Calculated properties

DD-PBE0 on HSE06 geometries run on baddeleyite-type hafnium oxide, Cu_i–Sr_Hf, charge +2, spin 1/2, about C1 symmetry, nucleus: Hf with 7 O at 2.01 to 2.45 Å, 2.04 Å from the atom with the most spin finished: net spin within the atom's Voronoi cell = -0.014 electrons
r2SCAN on HSE06 geometries run on gallium nitride (GaN), Zn_Ga–Fe_Ga, charge -1, spin 5/2, about Cs symmetry, nucleus: Fe with 4 N at 1.92 to 1.98 Å, part of the defect and with the most spin finished: net spin within the atom's Voronoi cell = 3.979 electrons
PBEsol on HSE06 geometries run on hexagonal La2O3 [P-3m1], Zr on La's site next to interstitial O, charge 0, spin 1/2, about Cs symmetry, nucleus: La with 7 O at 2.28 to 2.78 Å, 5.51 Å from the atom with the most spin (remark: this charge is never the stable one) finished: net spin within the atom's Voronoi cell = 0.002 electrons
DD-PBE0 on HSE06 geometries run on ordered Hf0.5Zr0.5O2 [Pc], H_i–Ga_Hf, polar orthorhombic phase, Hf and Zr in alternate (001) planes, charge +1, spin 1/2, about C1 symmetry, nucleus: Zr with 7 O at 2.04 to 2.28 Å, 2.14 Å from the atom with the most spin (remark: a lower, rearranged state exists) finished: net spin within the atom's Voronoi cell = -0.008 electrons
PBEsol on HSE06 geometries run on beta-silicon carbide, Zn_Si defect, 3C polytype, charge +1, spin 3/2, about Td symmetry, nucleus: Si with 4 C at 1.88 to 1.89 Å, 3.59 Å from the atom with the most spin, mean of 6 alike finished: net spin within the atom's Voronoi cell = 0.000 electrons
PBEsol on HSE06 geometries run on zinc-blende GaP [F-43m], N on P's site next to S on P's site, charge 0, spin 1/2, about Cs symmetry, nucleus: Ga with 3 P at 2.34 to 2.35 Å and 1 S at 2.40 Å, 4.31 Å from the atom with the most spin (remark: this charge is never the stable one) finished: net spin within the atom's Voronoi cell = 0.035 electrons
r2SCAN on HSE06 geometries run on α-Al2O3 [R-3c], Si on Al's site next to Si on Al's site, charge +1, spin 1/2, about C1 symmetry, nucleus: O with 1 Si at 1.70 Å and 2 Al at 1.85 to 1.96 Å, 2.45 Å from the atom with the most spin (remark: this charge is never the stable one) finished: net spin within the atom's Voronoi cell = 0.084 electrons
r2SCAN on HSE06 geometries run on silicon (Si), Cr_i–Au_Si, charge 0, spin 3/2, about C3v symmetry, nucleus: Si with 4 Si at 2.32 to 2.35 Å, 4.83 Å from the atom with the most spin, mean of 3 alike (remark: may be spin-contaminated; sensitive to the k-mesh) finished: net spin within the atom's Voronoi cell = 0.008 electrons
r2SCAN on HSE06 geometries run on gallium arsenide (GaAs), Ti_i defect, charge +2, spin 1, about C3v symmetry, nucleus: Ti with 4 Ga at 2.66 to 2.71 Å and 6 As at 2.79 to 2.87 Å, part of the defect and with the most spin finished: net spin within the atom's Voronoi cell = 1.570 electrons
PBEsol on HSE06 geometries run on cubic yttrium oxide, Cl_O defect, charge 0, spin 1/2, about C1 symmetry, nucleus: Y with 5 O at 2.18 to 2.44 Å and 1 Cl at 2.64 Å, with the most spin finished: net spin within the atom's Voronoi cell = 0.245 electrons
r2SCAN on HSE06 geometries run on anatase TiO2 [I41/amd], Cr on Ti's site, charge 0, spin 1, about C2v symmetry, nucleus: Ti with 6 O at 1.86 to 2.04 Å, 3.02 Å from the atom with the most spin, mean of 2 alike finished: net spin within the atom's Voronoi cell = 0.013 electrons
PBEsol on HSE06 geometries run on aluminum nitride (AlN), Y_Al–Mg_Al, charge +1, spin 1, about C1 symmetry, nucleus: Y with 5 N at 2.14 to 2.83 Å, part of the defect, 2.19 Å from the atom with the most spin finished: net spin within the atom's Voronoi cell = 0.048 electrons
DD-PBE0 on HSE06 geometries run on wurtzite ZnO [P63mc], Tc on Zn's site, charge +1, spin 2, about Cs symmetry, nucleus: Tc with 5 O at 2.05 to 2.19 Å, part of the defect and with the most spin finished: net spin within the atom's Voronoi cell = 3.243 electrons
DD-PBE0 on HSE06 geometries run on zincblende Si0.5Ge0.5, Co_i defect, an ordered alloy, charge +1, spin 1, about Td symmetry, nucleus: Si with 4 Ge at 2.40 Å, 4.61 Å from the atom with the most spin, mean of 12 alike finished: net spin within the atom's Voronoi cell = 0.010 electrons
DD-PBE0 on HSE06 geometries run on rutile tin dioxide, Zn_Sn–F_O, charge 0, spin 1/2, about Cs symmetry, nucleus: Sn with 6 O at 2.01 to 2.08 Å, 4.71 Å from the atom with the most spin finished: net spin within the atom's Voronoi cell = 0.000 electrons
r2SCAN on HSE06 geometries run on cubic diamond (carbon), V_C–Sn_C, charge 0, spin 1, about D3d symmetry, nucleus: C with 4 C at 1.51 to 1.56 Å, 1.51 Å from the atom with the most spin, mean of 12 alike finished: net spin within the atom's Voronoi cell = 0.004 electrons
r2SCAN on HSE06 geometries run on baddeleyite (zirconia), Sc_Zr–Nb_Zr, charge -1, spin 1/2, about C1 symmetry, nucleus: Zr with 7 O at 2.04 to 2.29 Å, 3.41 Å from the atom with the most spin finished: net spin within the atom's Voronoi cell = 0.013 electrons
DD-PBE0 on HSE06 geometries run on magnesium oxide (MgO), Ti_Mg–Na_Mg, charge -1, spin 1, about C2v symmetry, nucleus: Ti with 6 O at 2.13 to 2.20 Å, part of the defect and with the most spin finished: net spin within the atom's Voronoi cell = 1.693 electrons
r2SCAN on HSE06 geometries run on indium phosphide (InP), Mn_In defect, charge -1, spin 5/2, about Td symmetry, nucleus: In with 4 P at 2.55 to 2.56 Å, 7.22 Å from the atom with the most spin, mean of 12 alike finished: net spin within the atom's Voronoi cell = 0.000 electrons
PBEsol on HSE06 geometries run on bixbyite indium oxide [Ia-3], Pd_In defect, charge 0, spin 1/2, on the In site with 6 O at a mean 2.18 Å, about Ci symmetry, nucleus: In with 6 O at 2.14 to 2.24 Å, 3.35 Å from the atom with the most spin, mean of 2 alike, the higher in axial coupling's size of 2 such finished: net spin within the atom's Voronoi cell = 0.001 electrons
DD-PBE0 on HSE06 geometries run on tetragonal germanium dioxide, Os_Ge defect, charge 0, spin 1, about D2h symmetry, nucleus: Os with 6 O at 1.95 to 1.97 Å, part of the defect and with the most spin finished: net spin within the atom's Voronoi cell = 1.448 electrons
PBEsol on HSE06 geometries run on beta-gallium oxide, V_Ga–Be_Ga, charge -1, spin 1/2, on the Ga site with 4 O at a mean 1.84 Å and the Ga site with 6 O at a mean 2.00 Å, about C1 symmetry, nucleus: Ga with 5 O at 1.87 to 1.99 Å, part of the defect, 3.3 Å from the atom with the most spin (remark: this charge is never the stable one; the ground state is unsure) finished: net spin within the atom's Voronoi cell = -0.002 electrons
r2SCAN on HSE06 geometries run on alpha-quartz silica, K_i–C_O, charge +1, spin 1, about C1 symmetry, nucleus: Si with 3 O at 1.59 to 1.63 Å and 1 C at 1.82 Å, 1.82 Å from the atom with the most spin finished: net spin within the atom's Voronoi cell = 0.026 electrons
HSE06 run on tetragonal strontium titanate, Os_Ti defect, charge 0, spin 1, about C1 symmetry, nucleus: Ti with 6 O at 1.89 to 2.02 Å, 3.94 Å from the atom with the most spin (remark: some of the distortion may be the host's own) finished: net spin within the atom's Voronoi cell = 0.016 electrons, local p-channel spin population (PAW-sphere projection) = -0.001 electrons, d-projected spin magnetization within the atom's PAW sphere = 0.015 electrons
r2SCAN on HSE06 geometries run on ZrSiO4 [I41/amd], F on O's site next to a vacancy of Si, charge 0, spin 1/2, about Cs symmetry, nucleus: Si with 4 O at 1.62 to 1.64 Å, 4.33 Å from the atom with the most spin, mean of 2 alike finished: net spin within the atom's Voronoi cell = 0.000 electrons
DD-PBE0 on HSE06 geometries run on beta-silicon nitride, Ge_Si–Ge_Si, charge -1, spin 1/2, about C1 symmetry, nucleus: Si with 4 N at 1.65 to 1.74 Å, 3.02 Å from the atom with the most spin (remark: this charge is never the stable one) finished: net spin within the atom's Voronoi cell = 0.029 electrons
DD-PBE0 on HSE06 geometries run on germanium (Ge), V_Ge–In_Ge, at the measured lattice, charge 0, spin 1/2, about C2h symmetry, nucleus: Ge with 3 Ge at 2.45 to 2.49 Å and 1 In at 2.90 Å, 3.8 Å from the atom with the most spin, mean of 4 alike (remark: probably depends on the cell's size; sensitive to the k-mesh) finished: net spin within the atom's Voronoi cell = 0.016 electrons